With vdW-DF, we obtain for VMnCoSi(110) (F-43m, No. 216) (film 4.0 angstroms in thickness) (remark: doubtful) a workfunction of 4.38 eV.
Calculations on a neutral F vacancy (site 1 of 3) in Na3FeF6 (P21/c) (40-atom cell, from the pure elements) with GGA-PBEsol yield a ΔEf of 3.89 eV.
With HSE, we obtain for MgCr2Te4 (I41/amd, No. 141) a calculated widest gap in the density of states around EF of 0.679 eV, a calculated energy separation between the highest filled and lowest empty states of 0.679 eV and a largest atomic spin magnetic moment of 3.282 Bohr magnetons.
Calculations on a substitutional Ta impurity at the Hf site in HfZrO4 (P-4m2, No. 115) (biaxial ε∥ = +1.2% on (001), 12.5% Ta) with GGA-PBEsol (remark: doubtful) yield a largest atomic spin magnetic moment of 0.509 Bohr magnetons.